Calculated properties

Formula  Symmetry  System  Method  Largest displacement of a host atom [Å]
MgRh3B  Pm-3m  neutral B self-interstitial (B_{i}), 35-atom supercell  DFT-r2SCAN  0.314
C3Se2Cl4  P2_1/m  neutral Se vacancy defect (Vac_{Se}), 36-atom supercell  r2SCAN+D3(BJ)  2.332